Simulation summary

Calculations on tetragonal Ta3Ba2CsO10 [P4/mmm] with r2SCAN meta-GGA yield an electrons' least distance to the next band, among the states near their edge of 0.70 eV, a holes' least distance to the next band, among the states near their edge of 0.00 eV, a distance from the electrons' edge to the other spin's of 0.00 eV and a distance from the holes' edge to the other spin's of 0.00 eV.